Calculated properties

According to LDA, a Bi-on-Sn substitution (Bi_Sn) in a sheet of SnSe2 (Bi doping level: 8.33%) (remark: doubtful) has a total magnetic moment per cell of 0.500 Bohr magnetons and a maximum site-projected spin moment of 0.069 Bohr magnetons.
According to WC, a neutral Y-on-Ag antisite (Y_Ag) in YAgCs2F6 (Fm-3m, No. 225) (periodic cell with 40 atoms) (remark: doubtful) has a total magnetic moment per cell of 0.354 Bohr magnetons and a maximum site-projected spin moment of 0.168 Bohr magnetons.
At the r²SCAN level, a Ni-on-Li substitution (Ni_Li) in chalcopyrite InLiTe2 (site fraction 1/8) shows a total magnetic moment per cell of 1 Bohr magnetons and a maximum site-projected spin moment of 0.826 Bohr magnetons.
At the GGA-PBE level, Li substituting for Fe in bcc Fe (Im-3m) (12.5% Li) shows a total magnetic moment per cell of 15.55 Bohr magnetons and a maximum site-projected spin moment of 2.381 Bohr magnetons.
According to LDA, a neutral Al-on-As antisite (next to 3 Al and 1 In) in In2Al3P2As3 (Cm) (30-atom cell) (remark: doubtful: the moment doesn't fit the electron count, so bands are partly filled on this k-mesh) has a total magnetic moment per cell of 1.045 Bohr magnetons and a maximum site-projected spin moment of 0.076 Bohr magnetons.
According to GGA-PBEsol, a Ga-on-Hf substitution (Ga_Hf) (site 1 of 2) in Hf2NiFeO6 (R3, No. 146) (Ga doping level: 12.5%) has a total magnetic moment per cell of 25 Bohr magnetons and a maximum site-projected spin moment of 3.772 Bohr magnetons.
At the TPSS level, a Cu-on-Zn substitution (Cu_Zn) (site 1 of 4) in Zn2MgO3 (P3m1, No. 156) (site fraction 1/12) shows a total magnetic moment per cell of 1 Bohr magnetons and a maximum site-projected spin moment of 0.595 Bohr magnetons.
At the r2SCAN+D3(BJ) level, a Br-on-Se substitution (Br_Se) (site 1 of 2) in HfSeS (P-3m1, No. 164) (site fraction 1/16) (remark: doubtful) shows a total magnetic moment per cell of 0.294 Bohr magnetons and a maximum site-projected spin moment of 0.037 Bohr magnetons.